Calculated properties

compound & symmetry & system & theory & remark & result \\
\hline
Sc,Nb-codoped polar orthorhombic HfO$_{2}$ (Pca2₁) with 3.12% Sc and 3.12% Nb on the cation sites & - & unstressed, disorder represented by a single Hf$_{30}$ScNbO$_{64}$ quasirandom cell & r2SCAN+rVV10 & - & density 10.242 g/cm³; effective polar phonon frequency 310 cm-1 \\
tetragonal (P42/nmc) ZrO2 with Ti on 12.5% of the cation sites & - & clamped to the polar phase's (111) plane at -2% biaxial strain, in its own lowest orientation, one quasi-random Zr28Ti4O64 cell & r2SCAN+rVV10 & the tetragonal cell is distorted, and is tetragonal only on average & density 5.889 g/cm³; effective polar phonon frequency 227 cm-1 \\
Si-substituted ZrO$_{2}$ with the tetragonal P42/nmc structure and an Si cation fraction of 6.25% & - & epitaxial constraint: polar phase (001), biaxial strain -1%, orientation of lowest energy for this phase, 1 SQS, Zr$_{30}$Si$_{2}$O$_{64}$ & r2SCAN+rVV10 & the tetragonal cell is distorted, and is tetragonal only on average & density 5.943 g/cm³; effective polar phonon frequency 253 cm-1 \\
t-phase ZrO$_{2}$ (space group P42/nmc) & - & pinned to the (001) surface mesh of the polar phase at -3% biaxial strain, own lowest-energy film orientation & r2SCAN+rVV10 & - & density 6.218 g/cm³; effective polar phonon frequency 240 cm-1 \\
polar orthorhombic (Pca21) Hf0.5Zr0.5O2 with Ti on 6.25% of the cation sites & - & (001) film at 0% biaxial strain, one quasi-random Hf15Zr15Ti2O64 cell & r2SCAN+rVV10 & - & density 8.070 g/cm³; effective polar phonon frequency 298 cm-1 \\
orthorhombic hafnium disilicide & Cmcm & Si lattice sites left vacant at random, 9% of Si sites, equivalent to 5.9 per 100 total lattice sites & GGA-PBEsol & - & density 8.10 g/cm³; volume change from the perfect crystal with as many sites (uncertain by 0.5 points or more) -1.2 % \\
orthorhombic dinickel silicide & Pnma & Si lattice sites left vacant at random, 36% of Si sites, equivalent to 12.0 per 100 total lattice sites & GGA-PBEsol & the lattice partly rebuilt itself on relaxing; not fully relaxed & density 7.75 g/cm³; volume change from the perfect crystal with as many sites (uncertain by 0.5 points or more) -8.7 % \\
(Mg, Si)-codoped w-Al$_{0.75}$Sc$_{0.25}$N with Mg on 4.17% and Si on 4.17% of cation sites & - & unstressed, disorder represented by a single Al$_{32}$Sc$_{12}$Si$_{2}$Mg$_{2}$N$_{48}$ quasirandom cell & r2SCAN+rVV10 & - & density 3.355 g/cm³; effective polar phonon frequency (perpendicular to c) 622 cm-1; effective polar phonon frequency (along c) 512 cm-1 \\
solid Ti2(C4H10Se2)Cl8 (C4H10Se2 has SMILES CC[Se][Se]CC) & - & molecular crystal structure, sp. gr. P3121, primitive cell containing 3 f.u. & rev-vdW-DF2 & - & density 2.192 g/cm³; lattice constant a 12.083 Å; lattice constant c 10.701 Å; lowest optical phonon wavenumber at Γ 12 cm-1 \\
hexagonal tantalum nitride & P$\bar{6}$m2 & hydrogen atoms randomly occupying nitrogen lattice sites, 12% of N sites, equivalent to 5.9 per 100 total lattice sites & GGA-PBEsol & - & density 15.1 g/cm³; volume change from the perfect crystal with as many sites (uncertain by 0.5 points or more) 0.2 % \\
Ge-substituted Hf$_{0.25}$Zr$_{0.75}$O$_{2}$ with the tetragonal P42/nmc structure and an Ge cation fraction of 3.12% & - & unstressed, disorder represented by a single Zr$_{24}$Hf$_{7}$GeO$_{64}$ quasirandom cell & r2SCAN+rVV10 & - & density 7.056 g/cm³; effective polar phonon frequency 210 cm-1 \\
solid C10H30O3Si7 (SMILES C[Si]12O[Si]3(C)[Si](C)(C)[Si](C)(O1)[Si](C)(C)[Si](C)(O2)[Si]3(C)C) & - & molecular solid crystallizing in C2/m, primitive cell containing 2 formula units & rev-vdW-DF2 & - & density 1.213 g/cm³; lattice constant along the unique axis 13.799 Å \\
P21/c Hf$_{0.5}$Zr$_{0.5}$O$_{2}$ with 6.25% of the cations replaced by Y, charge-balanced by O vacancies at 1.56% site concentration & - & unstressed, disorder represented by a single Hf$_{15}$Zr$_{15}$Y$_{2}$O$_{63}$ quasirandom cell & r2SCAN+rVV10 & - & density 7.723 g/cm³; effective polar phonon frequency 345 cm-1 \\
tetragonal (P42/nmc) ZrO2 with Ba on 3.12% of the cation sites and compensating vacancies on 1.56% of the O sites & - & clamped to the polar phase's (001) plane at +1% biaxial strain, in its own lowest orientation, one quasi-random Zr31BaO63 cell & r2SCAN+rVV10 & the tetragonal cell is distorted, and is tetragonal only on average & density 5.926 g/cm³; effective polar phonon frequency 202 cm-1 \\
cubic trivanadium silicide & Pm$\bar{3}$n & Si lattice sites left vacant at random, 25% of Si sites, equivalent to 6.2 per 100 total lattice sites & GGA-PBEsol & many defects may have changed form on relaxing & density 5.93 g/cm³; volume change from the perfect crystal with as many sites (uncertain by 0.5 points or more) -3.1 % \\
polar o-phase HfO$_{2}$ (Pca2_1) doped with Sc on 6.25% of cation sites, with 1.56% of the O sites vacant for charge compensation and a further 3.12% vacant uncompensated & - & unstressed, disorder represented by a single Hf$_{30}$Sc$_{2}$O$_{61}$ quasirandom cell & r2SCAN+rVV10 & - & density 10.099 g/cm³; effective polar phonon frequency 314 cm-1 \\
solid Zr(C6H6NO)2(NMe2)2 (C6H6NO has SMILES Cc1cccc([O-])n1) & - & hypothetical molecular crystal built by substitution into the Ti analogue's structure, P$\bar{1}$, 2 f.u. per primitive cell & rev-vdW-DF2 & - & density 1.466 g/cm³ \\
P21/c Hf$_{0.5}$Zr$_{0.5}$O$_{2}$ with 6.25% of the cations replaced by Sr, charge-balanced by O vacancies at 3.12% site concentration & - & epitaxial constraint: polar phase (111), biaxial strain 0%, orientation of lowest energy for this phase, 1 SQS, Hf$_{15}$Zr$_{15}$Sr$_{2}$O$_{62}$ & r2SCAN+rVV10 & the monoclinic phase is strongly distorted & density 7.567 g/cm³; effective polar phonon frequency 296 cm-1 \\
wurtzite Al$_{0.75}$Sc$_{0.25}$N doped with 8.33% B on the cation sites & - & (0001) epitaxial film, +2% biaxial strain, alloy modeled by one Al$_{32}$Sc$_{12}$B$_{4}$N$_{48}$ SQS & r2SCAN+rVV10 & - & density 3.263 g/cm³; effective polar phonon frequency (perpendicular to c) 589 cm-1; effective polar phonon frequency (along c) 495 cm-1 \\
hexagonal tantalum disilicide & P6$_{2}$22 & anti-site disordering, long-range order parameter S = 0.76, with 1 fully ordered and 0 fully disordered & GGA-PBEsol & - & density 8.94 g/cm³; volume change from the perfect crystal with as many sites (uncertain by 0.5 points or more) 2.5 % \\
wurtzite AlN doped with 8.33% B on the cation sites & - & (0001) epitaxial film, -3% biaxial strain, alloy modeled by one Al$_{44}$B$_{4}$N$_{48}$ SQS & r2SCAN+rVV10 & - & density 3.458 g/cm³; effective polar phonon frequency (perpendicular to c) 731 cm-1; effective polar phonon frequency (along c) 648 cm-1 \\
P21/c Hf$_{0.5}$Zr$_{0.5}$O$_{2}$ with 18.8% of the cations replaced by Sn & - & unstressed, disorder represented by a single Hf$_{13}$Zr$_{13}$Sn$_{6}$O$_{64}$ quasirandom cell & r2SCAN+rVV10 & - & density 7.808 g/cm³; effective polar phonon frequency 332 cm-1 \\
m-ZrO$_{2}$ (space group P21/c) with substitutional La at 6.25% and Ge at 3.12% of cation sites plus charge-compensating vacancies at 1.56% of O sites & - & unstressed, disorder represented by a single Zr$_{29}$La$_{2}$GeO$_{63}$ quasirandom cell & r2SCAN+rVV10 & - & density 5.811 g/cm³; effective polar phonon frequency 329 cm-1 \\
cubic tungsten & Im$\bar{3}$m & randomly distributed C interstitials, 3.0 defects per 100 lattice sites & GGA-PBEsol & - & density 19.4 g/cm³; volume change from the perfect crystal with as many sites (uncertain by 0.5 points or more) 1.6 % \\